First-principles data

r²SCAN gives Ru2La2Si2C in C2/m, #12 an electrons per atom (filled shells, La 5d) of 2.1, a band centre from the Fermi level (filled shells, La 5d) of -2.56 eV, an electrons per atom (filled shells, La 4f) of 0.2, a band centre from the Fermi level (filled shells, La 4f) of -2.07 eV, an electrons per atom (filled shells, Ru 4d) of 7.3 and a band centre from the Fermi level (filled shells, Ru 4d) of -3.11 eV.